DFT results

Q: What does r²SCAN give for La2O2Se in P-3m1?
A: The percent change of axes for 1 percent of volume (a) is 0.35 and the percent change of axes for 1 percent of volume (c) is 0.30.

Task: estimate the r2SCAN+rVV10 result for Ca5Sb3F in I4/mcm.
Answer: percent change of axes for 1 percent of volume (a) 0.34 and percent change of axes for 1 percent of volume (c) 0.32

Q: What does r2SCAN+rVV10 give for CsBr3 in Pnma?
A: The percent change of axes for 1 percent of volume (a) is 0.36, the percent change of axes for 1 percent of volume (b) is 0.42 and the percent change of axes for 1 percent of volume (c) is 0.21.

Task: estimate the r²SCAN result for NaY(CO3)F2 in Pnma.
Answer: percent change of axes for 1 percent of volume (a) 0.19, percent change of axes for 1 percent of volume (b) 0.43 and percent change of axes for 1 percent of volume (c) 0.39

Task: estimate the r²SCAN result for rutile MgF2.
Answer: percent change of axes for 1 percent of volume (a) 0.36 and percent change of axes for 1 percent of volume (c) 0.28

Task: estimate the r²SCAN result for YGe3 in Cmcm.
Answer: percent change of axes for 1 percent of volume (a) 0.37, percent change of axes for 1 percent of volume (b) 0.34 and percent change of axes for 1 percent of volume (c) 0.29

Q: What does r2SCAN+rVV10 give for LaBi5O9 in Cm?
A: The percent change of axes for 1 percent of volume (a) is 0.55, the percent change of axes for 1 percent of volume (b) is 0.10 and the percent change of axes for 1 percent of volume (c) is 0.31.

Q: What does r²SCAN give for SmMgIn in P-62m?
A: The percent change of axes for 1 percent of volume (a) is 0.35 and the percent change of axes for 1 percent of volume (c) is 0.29.

Task: estimate the r2SCAN+rVV10 result for monoclinic As2Se3 in P21/c.
Answer: percent change of axes for 1 percent of volume (a) 0.55, percent change of axes for 1 percent of volume (b) 0.46 and percent change of axes for 1 percent of volume (c) 0.05

Task: estimate the r2SCAN+rVV10 result for Ag2CdSiSe4 in I-42m.
Answer: percent change of axes for 1 percent of volume (a) 0.34 and percent change of axes for 1 percent of volume (c) 0.32

Task: estimate the r2SCAN+rVV10 result for BaSeF in C2/m.
Answer: percent change of axes for 1 percent of volume (a) 0.24, percent change of axes for 1 percent of volume (b) 0.24 and percent change of axes for 1 percent of volume (c) 0.50

Task: estimate the r2SCAN+rVV10 result for C6H8NNaO5 in Ima2.
Answer: percent change of axes for 1 percent of volume (a) 0.46, percent change of axes for 1 percent of volume (b) 0.03 and percent change of axes for 1 percent of volume (c) 0.51

Task: estimate the r²SCAN result for distorted perovskite CaHfS3.
Answer: percent change of axes for 1 percent of volume (a) 0.22, percent change of axes for 1 percent of volume (b) 0.33 and percent change of axes for 1 percent of volume (c) 0.45

Q: What does r²SCAN give for Zn2(SeO3)F2 in Pnma?
A: The percent change of axes for 1 percent of volume (a) is 0.35, the percent change of axes for 1 percent of volume (b) is 0.22 and the percent change of axes for 1 percent of volume (c) is 0.42.

Q: What does r²SCAN give for Ga3O3(PO4) in R3m?
A: The percent change of axes for 1 percent of volume (a) is 0.39 and the percent change of axes for 1 percent of volume (c) is 0.23.

Q: What does r²SCAN give for hexagonal NbB2?
A: The percent change of axes for 1 percent of volume (a) is 0.29 and the percent change of axes for 1 percent of volume (c) is 0.41.